chlorinated (110) face of rutile-phase TiO2 carrying 2.6 terminally bound and 2.6 bridge-bonded chlorine atoms per nm², etch step *TiCl + HF(g) → *TiCl-F + H (on 1 O) (HF splitting its H-F bond), in-plane supercell area: 1.15 nm2
functional: HSE06-D3(BJ)//r2SCAN+rVV10
remark: not checked against measurements; a barrierless path may exist; a higher saddle may lie on the way; includes the strain of a crowded layer; other bonds change too; sensitive to the slab's thickness; the product isn't quite the equation's; the saddle covers only a later part of the step; the saddle covers only part of the step; the saddle may be that of another motion
transition-state energy relative to the final state, ETS − EFS: 0.59 eV

α-cristobalite SiO2(101) with 4.9 single silanols per nm², reaction Ta-O-H* + SiH3(NiPr2) → Ta-O-SiH3* + HNiPr2 (next cycle's ligand exchange; following O-H* + TaCl5 → O-TaCl4* + HCl and then O-TaCl4* + H2O → O-TaCl3(OH)* + HCl and then O-TaCl3(OH)* + H2O → O-TaCl2(OH)2* + HCl and then O-TaCl2(OH)2* + H2O → O-TaCl(OH)3* + HCl and then O-TaCl(OH)3* + H2O → O-Ta(OH)4* + HCl; the grafted Ta is bonded to one O and one OH of the surface), 1.63 nm² cell
functional: rev-vdW-DF2//r2SCAN+rVV10
remark: r2SCAN+rVV10 missed its lab check on barriers; a barrierless path may exist; a higher saddle may lie on the way; the saddle covers only a later part of the step; the saddle covers only part of the step
reverse activation energy relative to the adsorbed products: 0.34 eV

amorphous Si3N4 with 4.3 NH2 and 4.3 NH per nm², etch step (*N)3Si(NH2) + HF(g) + HF(g) → (*N)3SiF + HF(g) + NH3(g) (HF replacing NH2, with a second HF as the proton's relay), Si site with initial Si–N bond lengths of 1.73, 1.73, 1.79 and 1.79 Å, cell area 1.16 nm²
functional: RPBE//r2SCAN+rVV10
remark: r2SCAN+rVV10 missed its lab check on barriers; a higher saddle may lie on the way; its edge-sharing tetrahedra may be unusually reactive; one patch of a glass that a learned potential made; one site of one small amorphous model; the saddle covers only a later part of the step; the saddle covers only part of the step; the surface is metastable, as it has a lower form
reverse activation energy from the adsorbed products: 1.17 eV

Si(110) with a single hydrogen atom chemisorbed on each first-layer silicon atom, etch step (*Si)(*SiH)2SiF + HF(g) + HF(g) → (*SiH)2SiF2 + *SiH + HF(g) (HF breaking the Si-Si back bond, with a second HF as the proton's relay), lateral cell size: 1.25 nm²
functional: RPBE//r2SCAN+rVV10
remark: r2SCAN+rVV10 missed its lab check on barriers; the relay never takes the proton
reverse activation energy relative to the adsorbed products: 2.41 eV